DFT results

MgAuCu2 (I4/mmm) / r2SCAN-L (remark: doubtful: it includes the strain energy of another functional's geometry) / formation energy per atom: -0.2 eV/atom
At2Br (C2), two-dimensional (2D) nanosheet, 1 layer / r2SCAN+D3(BJ) / formation energy per atom: -0.3 eV/atom
PbSbO2I (Cmcm) / r2SCAN meta-GGA / formation energy per atom: -1.3 eV/atom
Ba2Cu2CoO2SeS (Cmmm) / DFT (PBEsol) / formation energy per atom: -1.3 eV/atom
In2GaTe3 (C2/m) / DFT (PBEsol) / formation energy per atom: -0.3 eV/atom
ordered MgPt2Al0.5Ga1.5 (Fmm2) / BEEF-vdW (remark: doubtful: it includes the strain energy of another functional's geometry) / formation energy per atom: -0.7 eV/atom
In2Sn2O7 (C2/m) / r2SCAN meta-GGA / formation energy per atom: -1.7 eV/atom
YSc2Pd4Zn (R-3m) / HSE06 hybrid DFT (remark: doubtful: it includes the strain energy of another functional's geometry) / formation energy per atom: -0.9 eV/atom